Relaxed structures from a DFT study of an ordered alloy with Fe on 1 of 8 Ti sites in TiN (Fm-3m); neutral Ti7FeN8 cell of symmetry Fm-3m, in tension along [100]

They can include metastable forms, forms that only their symmetry keeps from distorting, and reference structures, such as a clean host or a free molecule. Many lattices were held, and may come from another functional.

The crystal with its guest (Ti7FeN8, net moment 3.5 μB), relaxed in r2SCAN with the lattice free:
{"group": "Fm-3m", "cell": {"a": 8.463}, "sites": [["Fe", "4a", 0, 0, 0], ["N", "8c", 0.25, 0.25, 0.25], ["N", "24e", 0, 0, 0.2539], ["Ti", "4b", 0, 0, 0.5], ["Ti", "24d", 0, 0.25, 0.25]]}

The crystal with its guest (Ti7FeN8, net moment 3.5 μB), relaxed in r2SCAN with its tensile strain held at 1% and its other strains free:
{"group": "I4/mmm", "cell": {"a": 5.972, "c": 8.547}, "sites": [["Fe", "2a", 0, 0, 0], ["N", "4d", 0, 0.5, 0.25], ["N", "4e", 0, 0, 0.2546], ["N", "8h", 0.2462, 0.2462, 0.5], ["Ti", "2b", 0, 0, 0.5], ["Ti", "4c", 0, 0.5, 0], ["Ti", "8f", 0.25, 0.25, 0.25]]}

The crystal with its guest (Ti7FeN8, net moment 3.5 μB), relaxed in r2SCAN with its tensile strain held at 2.5% and its other strains free:
{"group": "I4/mmm", "cell": {"a": 5.955, "c": 8.674}, "sites": [["Fe", "2a", 0, 0, 0], ["N", "4d", 0, 0.5, 0.25], ["N", "4e", 0, 0, 0.2557], ["N", "8h", 0.2465, 0.2465, 0.5], ["Ti", "2b", 0, 0, 0.5], ["Ti", "4c", 0, 0.5, 0], ["Ti", "8f", 0.25, 0.25, 0.25]]}

The crystal with its guest (Ti7FeN8, net moment 3.4 μB), relaxed in r2SCAN with its tensile strain held at 5% and its other strains free:
{"group": "I4/mmm", "cell": {"a": 5.93, "c": 8.886}, "sites": [["Fe", "2a", 0, 0, 0], ["N", "4d", 0, 0.5, 0.25], ["N", "4e", 0, 0, 0.2575], ["N", "8h", 0.2469, 0.2469, 0.5], ["Ti", "2b", 0, 0, 0.5], ["Ti", "4c", 0, 0.5, 0], ["Ti", "8f", 0.25, 0.25, 0.25]]}

The crystal with its guest (Ti7FeN8, net moment 3.4 μB), relaxed in r2SCAN with its tensile strain held at 7.5% and its other strains free:
{"group": "I4/mmm", "cell": {"a": 5.908, "c": 9.097}, "sites": [["Fe", "2a", 0, 0, 0], ["N", "4d", 0, 0.5, 0.25], ["N", "4e", 0, 0, 0.2593], ["N", "8h", 0.2471, 0.2471, 0.5], ["Ti", "2b", 0, 0, 0.5], ["Ti", "4c", 0, 0.5, 0], ["Ti", "8f", 0.25, 0.25, 0.25]]}

The crystal with its guest (Ti7FeN8, net moment 3.4 μB), relaxed in r2SCAN with its tensile strain held at 10% and its other strains free:
{"group": "I4/mmm", "cell": {"a": 5.888, "c": 9.309}, "sites": [["Fe", "2a", 0, 0, 0], ["N", "4d", 0, 0.5, 0.25], ["N", "4e", 0, 0, 0.2611], ["N", "8h", 0.2474, 0.2474, 0.5], ["Ti", "2b", 0, 0, 0.5], ["Ti", "4c", 0, 0.5, 0], ["Ti", "8f", 0.25, 0.25, 0.25]]}

The crystal with its guest (Ti7FeN8, net moment 3.4 μB), relaxed in r2SCAN with its tensile strain held at 12.5% and its other strains free:
{"group": "I4/mmm", "cell": {"a": 5.869, "c": 9.52}, "sites": [["Fe", "2a", 0, 0, 0], ["N", "4d", 0, 0.5, 0.25], ["N", "4e", 0, 0, 0.2625], ["N", "8h", 0.2475, 0.2475, 0.5], ["Ti", "2b", 0, 0, 0.5], ["Ti", "4c", 0, 0.5, 0], ["Ti", "8f", 0.25, 0.25, 0.25]]}

The crystal with its guest (Ti7FeN8, net moment 3.2 μB), relaxed in r2SCAN with its tensile strain held at 17.5% and its other strains free:
{"group": "I4/mmm", "cell": {"a": 5.832, "c": 9.944}, "sites": [["Fe", "2a", 0, 0, 0], ["N", "4d", 0, 0.5, 0.25], ["N", "4e", 0, 0, 0.2653], ["N", "8h", 0.2477, 0.2477, 0.5], ["Ti", "2b", 0, 0, 0.5], ["Ti", "4c", 0, 0.5, 0], ["Ti", "8f", 0.25, 0.25, 0.25]]}

The crystal with its guest (Ti7FeN8, net moment 3.2 μB), relaxed in r2SCAN with its tensile strain held at 20% and its other strains free:
{"group": "I4/mmm", "cell": {"a": 5.813, "c": 10.155}, "sites": [["Fe", "2a", 0, 0, 0], ["N", "4d", 0, 0.5, 0.25], ["N", "4e", 0, 0, 0.2667], ["N", "8h", 0.2478, 0.2478, 0.5], ["Ti", "2b", 0, 0, 0.5], ["Ti", "4c", 0, 0.5, 0], ["Ti", "8f", 0.25, 0.25, 0.25]]}

The crystal with its guest (Ti7FeN8, net moment 3.3 μB), relaxed in r2SCAN with its tensile strain held at 15% and its other strains free:
{"group": "I4/mmm", "cell": {"a": 5.85, "c": 9.732}, "sites": [["Fe", "2a", 0, 0, 0], ["N", "4d", 0, 0.5, 0.25], ["N", "4e", 0, 0, 0.2638], ["N", "8h", 0.2477, 0.2477, 0.5], ["Ti", "2b", 0, 0, 0.5], ["Ti", "4c", 0, 0.5, 0], ["Ti", "8f", 0.25, 0.25, 0.25]]}

The crystal with its guest (Ti7FeN8, net moment 3.2 μB), relaxed in PBEsol with the lattice free:
{"group": "Fm-3m", "cell": {"a": 8.401}, "sites": [["Fe", "4a", 0, 0, 0], ["N", "8c", 0.25, 0.25, 0.25], ["N", "24e", 0, 0, 0.254], ["Ti", "4b", 0, 0, 0.5], ["Ti", "24d", 0, 0.25, 0.25]]}

The crystal with its guest (Ti7FeN8, net moment 3.2 μB), relaxed in PBEsol with its tensile strain held at 1% and its other strains free:
{"group": "I4/mmm", "cell": {"a": 5.929, "c": 8.485}, "sites": [["Fe", "2a", 0, 0, 0], ["N", "4d", 0, 0.5, 0.25], ["N", "4e", 0, 0, 0.2546], ["N", "8h", 0.2463, 0.2463, 0.5], ["Ti", "2b", 0, 0, 0.5], ["Ti", "4c", 0, 0.5, 0], ["Ti", "8f", 0.25, 0.25, 0.25]]}

The crystal with its guest (Ti7FeN8, net moment 3.2 μB), relaxed in PBEsol with its tensile strain held at 2.5% and its other strains free:
{"group": "I4/mmm", "cell": {"a": 5.913, "c": 8.611}, "sites": [["Fe", "2a", 0, 0, 0], ["N", "4d", 0, 0.5, 0.25], ["N", "4e", 0, 0, 0.2557], ["N", "8h", 0.2466, 0.2466, 0.5], ["Ti", "2b", 0, 0, 0.5], ["Ti", "4c", 0, 0.5, 0], ["Ti", "8f", 0.25, 0.25, 0.25]]}

The crystal with its guest (Ti7FeN8, net moment 3.2 μB), relaxed in PBEsol with its tensile strain held at 5% and its other strains free:
{"group": "I4/mmm", "cell": {"a": 5.889, "c": 8.821}, "sites": [["Fe", "2a", 0, 0, 0], ["N", "4d", 0, 0.5, 0.25], ["N", "4e", 0, 0, 0.2575], ["N", "8h", 0.2469, 0.2469, 0.5], ["Ti", "2b", 0, 0, 0.5], ["Ti", "4c", 0, 0.5, 0], ["Ti", "8f", 0.25, 0.25, 0.25]]}

The crystal with its guest (Ti7FeN8, net moment 3.1 μB), relaxed in PBEsol with its tensile strain held at 7.5% and its other strains free:
{"group": "I4/mmm", "cell": {"a": 5.867, "c": 9.031}, "sites": [["Fe", "2a", 0, 0, 0], ["N", "4d", 0, 0.5, 0.25], ["N", "4e", 0, 0, 0.2595], ["N", "8h", 0.2474, 0.2474, 0.5], ["Ti", "2b", 0, 0, 0.5], ["Ti", "4c", 0, 0.5, 0], ["Ti", "8f", 0.25, 0.25, 0.25]]}

The crystal with its guest (Ti7FeN8, net moment 3 μB), relaxed in PBEsol with its tensile strain held at 10% and its other strains free:
{"group": "I4/mmm", "cell": {"a": 5.843, "c": 9.241}, "sites": [["Fe", "2a", 0, 0, 0], ["N", "4d", 0, 0.5, 0.25], ["N", "4e", 0, 0, 0.2617], ["N", "8h", 0.2482, 0.2482, 0.5], ["Ti", "2b", 0, 0, 0.5], ["Ti", "4c", 0, 0.5, 0], ["Ti", "8f", 0.25, 0.25, 0.25]]}

The crystal with its guest (Ti7FeN8, net moment 2.8 μB), relaxed in PBEsol with its tensile strain held at 12.5% and its other strains free:
{"group": "I4/mmm", "cell": {"a": 5.819, "c": 9.451}, "sites": [["Fe", "2a", 0, 0, 0], ["N", "4d", 0, 0.5, 0.25], ["N", "4e", 0, 0, 0.2642], ["N", "8h", 0.2491, 0.2491, 0.5], ["Ti", "2b", 0, 0, 0.5], ["Ti", "4c", 0, 0.5, 0], ["Ti", "8f", 0.25, 0.25, 0.25]]}

The crystal with its guest (Ti7FeN8, net moment 1.1 μB), relaxed in PBEsol with its tensile strain held at 15% and its other strains free:
{"group": "I4/mmm", "cell": {"a": 5.767, "c": 9.661}, "sites": [["Fe", "2a", 0, 0, 0], ["N", "4d", 0, 0.5, 0.25], ["N", "4e", 0, 0, 0.2729], ["N", "8h", 0.2462, 0.2462, 0], ["Ti", "2b", 0, 0, 0.5], ["Ti", "4c", 0, 0.5, 0], ["Ti", "8f", 0.25, 0.25, 0.25]]}

The crystal with its guest (Ti7FeN8, net moment 2.5 μB), relaxed in PBEsol with its tensile strain held at 13.75% and its other strains free:
{"group": "I4/mmm", "cell": {"a": 5.805, "c": 9.556}, "sites": [["Fe", "2a", 0, 0, 0], ["N", "4d", 0, 0.5, 0.25], ["N", "4e", 0, 0, 0.266], ["N", "8h", 0.2498, 0.2498, 0.5], ["Ti", "2b", 0, 0, 0.5], ["Ti", "4c", 0, 0.5, 0], ["Ti", "8f", 0.25, 0.25, 0.25]]}

The crystal with its guest (Ti7FeN8, net moment 1.1 μB), relaxed in PBEsol with its tensile strain held at 14.37% and its other strains free:
{"group": "I4/mmm", "cell": {"a": 5.772, "c": 9.608}, "sites": [["Fe", "2a", 0, 0, 0], ["N", "4d", 0, 0.5, 0.25], ["N", "4e", 0, 0, 0.2722], ["N", "8h", 0.2463, 0.2463, 0], ["Ti", "2b", 0, 0, 0.5], ["Ti", "4c", 0, 0.5, 0], ["Ti", "8f", 0.25, 0.25, 0.25]]}

The crystal with its guest (Ti7FeN8, net moment 1.2 μB), relaxed in PBEsol with its tensile strain held at 14.06% and its other strains free:
{"group": "I4/mmm", "cell": {"a": 5.776, "c": 9.582}, "sites": [["Fe", "2a", 0, 0, 0], ["N", "4d", 0, 0.5, 0.25], ["N", "4e", 0, 0, 0.2713], ["N", "8h", 0.2466, 0.2466, 0], ["Ti", "2b", 0, 0, 0.5], ["Ti", "4c", 0, 0.5, 0], ["Ti", "8f", 0.25, 0.25, 0.25]]}

The crystal with its guest (Ti7FeN8, net moment 1.2 μB), relaxed in PBEsol with its tensile strain held at 13.75% and its other strains free:
{"group": "I4/mmm", "cell": {"a": 5.777, "c": 9.556}, "sites": [["Fe", "2a", 0, 0, 0], ["N", "4d", 0, 0.5, 0.25], ["N", "4e", 0, 0, 0.2714], ["N", "8h", 0.2465, 0.2465, 0], ["Ti", "2b", 0, 0, 0.5], ["Ti", "4c", 0, 0.5, 0], ["Ti", "8f", 0.25, 0.25, 0.25]]}

The crystal with its guest (Ti7FeN8, net moment 2.7 μB), relaxed in PBEsol with its tensile strain held at 13.13% and its other strains free:
{"group": "I4/mmm", "cell": {"a": 5.811, "c": 9.504}, "sites": [["Fe", "2a", 0, 0, 0], ["N", "4d", 0, 0.5, 0.25], ["N", "4e", 0, 0, 0.2653], ["N", "8h", 0.2496, 0.2496, 0.5], ["Ti", "2b", 0, 0, 0.5], ["Ti", "4c", 0, 0.5, 0], ["Ti", "8f", 0.25, 0.25, 0.25]]}

The crystal with its guest (Ti7FeN8, net moment 2.5 μB), relaxed in PBEsol with its tensile strain held at 13.44% and its other strains free:
{"group": "I4/mmm", "cell": {"a": 5.806, "c": 9.53}, "sites": [["Fe", "2a", 0, 0, 0], ["N", "4d", 0, 0.5, 0.25], ["N", "4e", 0, 0, 0.2661], ["N", "8h", 0.2499, 0.2499, 0.5], ["Ti", "2b", 0, 0, 0.5], ["Ti", "4c", 0, 0.5, 0], ["Ti", "8f", 0.25, 0.25, 0.25]]}

The crystal with its guest (Ti7FeN8, net moment 3.2 μB), relaxed in RPBE with the lattice free:
{"group": "Fm-3m", "cell": {"a": 8.546}, "sites": [["Fe", "4a", 0, 0, 0], ["N", "8c", 0.25, 0.25, 0.25], ["N", "24e", 0, 0, 0.2548], ["Ti", "4b", 0, 0, 0.5], ["Ti", "24d", 0, 0.25, 0.25]]}

The crystal with its guest (Ti7FeN8, net moment 3.2 μB), relaxed in RPBE with its tensile strain held at 1% and its other strains free:
{"group": "I4/mmm", "cell": {"a": 6.03, "c": 8.631}, "sites": [["Fe", "2a", 0, 0, 0], ["N", "4d", 0, 0.5, 0.25], ["N", "4e", 0, 0, 0.2554], ["N", "8h", 0.2454, 0.2454, 0.5], ["Ti", "2b", 0, 0, 0.5], ["Ti", "4c", 0, 0.5, 0], ["Ti", "8f", 0.25, 0.25, 0.25]]}

The crystal with its guest (Ti7FeN8, net moment 3.2 μB), relaxed in RPBE with its tensile strain held at 2.5% and its other strains free:
{"group": "I4/mmm", "cell": {"a": 6.012, "c": 8.76}, "sites": [["Fe", "2a", 0, 0, 0], ["N", "4d", 0, 0.5, 0.25], ["N", "4e", 0, 0, 0.2565], ["N", "8h", 0.2457, 0.2457, 0.5], ["Ti", "2b", 0, 0, 0.5], ["Ti", "4c", 0, 0.5, 0], ["Ti", "8f", 0.25, 0.25, 0.25]]}

The crystal with its guest (Ti7FeN8, net moment 3.2 μB), relaxed in RPBE with its tensile strain held at 5% and its other strains free:
{"group": "I4/mmm", "cell": {"a": 5.985, "c": 8.973}, "sites": [["Fe", "2a", 0, 0, 0], ["N", "4d", 0, 0.5, 0.25], ["N", "4e", 0, 0, 0.2584], ["N", "8h", 0.2461, 0.2461, 0.5], ["Ti", "2b", 0, 0, 0.5], ["Ti", "4c", 0, 0.5, 0], ["Ti", "8f", 0.25, 0.25, 0.25]]}

The crystal with its guest (Ti7FeN8, net moment 3.2 μB), relaxed in RPBE with its tensile strain held at 7.5% and its other strains free:
{"group": "I4/mmm", "cell": {"a": 5.962, "c": 9.187}, "sites": [["Fe", "2a", 0, 0, 0], ["N", "4d", 0, 0.5, 0.25], ["N", "4e", 0, 0, 0.2602], ["N", "8h", 0.2464, 0.2464, 0.5], ["Ti", "2b", 0, 0, 0.5], ["Ti", "4c", 0, 0.5, 0], ["Ti", "8f", 0.25, 0.25, 0.25]]}

The crystal with its guest (Ti7FeN8, net moment 3.1 μB), relaxed in RPBE with its tensile strain held at 10% and its other strains free:
{"group": "I4/mmm", "cell": {"a": 5.941, "c": 9.4}, "sites": [["Fe", "2a", 0, 0, 0], ["N", "4d", 0, 0.5, 0.25], ["N", "4e", 0, 0, 0.2618], ["N", "8h", 0.2466, 0.2466, 0.5], ["Ti", "2b", 0, 0, 0.5], ["Ti", "4c", 0, 0.5, 0], ["Ti", "8f", 0.25, 0.25, 0.25]]}

The crystal with its guest (Ti7FeN8, net moment 3.1 μB), relaxed in RPBE with its tensile strain held at 12.5% and its other strains free:
{"group": "I4/mmm", "cell": {"a": 5.919, "c": 9.614}, "sites": [["Fe", "2a", 0, 0, 0], ["N", "4d", 0, 0.5, 0.25], ["N", "4e", 0, 0, 0.2634], ["N", "8h", 0.247, 0.247, 0.5], ["Ti", "2b", 0, 0, 0.5], ["Ti", "4c", 0, 0.5, 0], ["Ti", "8f", 0.25, 0.25, 0.25]]}

The crystal with its guest (Ti7FeN8, net moment 2.8 μB), relaxed in RPBE with its tensile strain held at 17.5% and its other strains free:
{"group": "I4/mmm", "cell": {"a": 5.876, "c": 10.041}, "sites": [["Fe", "2a", 0, 0, 0], ["N", "4d", 0, 0.5, 0.25], ["N", "4e", 0, 0, 0.2673], ["N", "8h", 0.2479, 0.2479, 0.5], ["Ti", "2b", 0, 0, 0.5], ["Ti", "4c", 0, 0.5, 0], ["Ti", "8f", 0.25, 0.25, 0.25]]}

The crystal with its guest (Ti7FeN8, net moment 2.9 μB), relaxed in RPBE with its tensile strain held at 15% and its other strains free:
{"group": "I4/mmm", "cell": {"a": 5.897, "c": 9.828}, "sites": [["Fe", "2a", 0, 0, 0], ["N", "4d", 0, 0.5, 0.25], ["N", "4e", 0, 0, 0.2654], ["N", "8h", 0.2474, 0.2474, 0.5], ["Ti", "2b", 0, 0, 0.5], ["Ti", "4c", 0, 0.5, 0], ["Ti", "8f", 0.25, 0.25, 0.25]]}
